alpha-quartz silicon dioxide, C–Na complex (C_Si–Na_i), charge 0, C1 symmetry, local vibrational mode: the highest of 2, mainly a stretch of O-C; PBEsol at r2SCAN's lattice (remark: its lab check passed, but had no case like this); harmonic wavenumber: 1338 cm-1
hydroxyl-covered monoclinic HfO2(001) with 7.6 bridged OH groups per nm², band of the O-H stretch of OH bonded to two Hf (4 modes per cell) at the reacting site before the step O-H* + HfCl4 → O-HfCl3* + HCl, simulation cell of 1.1 nm²; rev-vdW-DF2 (remark: such values missed their lab check in r2SCAN+rVV10); harmonic wavenumber (intensity-weighted mean): 3699 cm-1